{"formula": "Mn3Pd2Au intermetallic", "sg": "Cmmm, #65", "case": "(010) slab, 6.0 Å thin film", "xc": "PBEsol", "specific surface energy [J m-2]": 1.73}